First-principles data

DFT (PBEsol) predicts that TiRhAs (Pnma) (compare: structure) has a PBEsol band gap of 0.00 eV.